Nb on diamond(111)
functional: r2SCAN meta-GGA
interface energy: 2.00 J/m²

R-3m CaCN2(01-12) on C2/c Lu2SiO5(20-1)
functional: r2SCAN+rVV10
work of separation: 1.33 J/m²
shortest distance across: 2.19 Å
interface dipole: -0.61 eV

SiO2(001) (P41212)/NaI(100) interface
functional: r2SCAN+rVV10
work of separation: 0.05 J/m²
shortest distance across: 2.14 Å
interface dipole: 0.58 eV

a-HfO2/crystalline Al3W interface, with 4.5 O/nm² at the interface
functional: r2SCAN with HSE06 band edges
remark: a learned potential made the glass; doubtful
hole barrier: 4.369 eV

ErAs(100)/ZnIn2Te4(100) interface
functional: r2SCAN+rVV10
shortest distance across: 2.65 Å
interface dipole: -0.86 eV

In0.1875Ga0.8125As/GaAs interface, (001) orientation, at the in-plane lattice constant of GaAs
functional: HSE06 + SOC
electron barrier from the first layer into the second: 0.193 eV
hole barrier from the first layer into the second: 0.077 eV
calculated first layer's gap: 1.035 eV
calculated second layer's gap: 1.304 eV

La on 4H-SiC(000-1)
functional: r2SCAN with HSE06 band edges
remark: this method failed its lab check
electron barrier: 2.08 eV
hole barrier: 1.05 eV

CdP2(110)/ferroelectric orthorhombic ZrO2(210)
functional: r2SCAN+rVV10 with HSE06 band edges
valence offset (film less substrate): 3.11 eV
conduction offset (film less substrate): -0.27 eV

LiGa(111)/ThTe(110) interface
functional: r2SCAN+rVV10
work of separation: 1.23 J/m²
shortest distance across: 2.61 Å
contact potential: 0.58 eV

amorphous Hf0.9Al0.1O1.95 on monolayer WSe2
functional: r2SCAN with hybrid band edges
remark: a learned potential made the glass; this method failed its lab check
electron barrier: 1.352 eV
hole barrier: 2.952 eV

Zn0.125Mg0.875Se/MgS0.4375Se0.5625 on InP(001)
functional: HSE06 + SOC
electron barrier from the first layer into the second: 0.163 eV
hole barrier from the first layer into the second: 0.270 eV
calculated first layer's gap: 3.296 eV
calculated second layer's gap: 3.729 eV

F-43m LiAlGe(110) on Pca21 HfO2(110)
functional: r2SCAN+rVV10
work of separation: 1.39 J/m²
shortest distance across: 1.79 Å
interface dipole: 1.10 eV

Ba3As2O8(01-12)/GaAs(110)
functional: r2SCAN+rVV10 with HSE06 band edges
valence offset (film less substrate): -3.87 eV
conduction offset (film less substrate): 1.10 eV

rhombohedral Al2O3(0001)/PbS(111) interface
functional: r2SCAN+rVV10
work of separation: 0.93 J/m²
shortest distance across: 2.28 Å
interface dipole: 0.01 eV

AlInAs2(112) [zincblende (110)]/Ba2ZrS4(001)
functional: r2SCAN+rVV10 with HSE06 band edges
valence offset (film less substrate): 0.92 eV
conduction offset (film less substrate): 0.95 eV

W(110) deposited on TiO2-terminated SrTiO3(001)
functional: r2SCAN+rVV10
remark: this method failed a lab check: a work of adhesion's change between two substrates
work of separation: 2.17 J/m²
work of adhesion (at most twice the metal's surface energy): 2.17 J/m²
contact angle: 116 degrees